In experiments on OsSi2 (Cmce), the formation enthalpy is -24.6 kcal/mol (298 K). According to RPA@PBEsol, OsSi2 (space group Fm-3m) (remark: doubtful: it includes the strain energy of another functional's geometry) has a formation energy of 0.0 eV per atom. At the DFT (LDA) level, tetragonal CrNi₄ (space group No. 87) (remark: doubtful: it includes the strain energy of another functional's geometry) shows a formation energy of 0.0 eV per atom.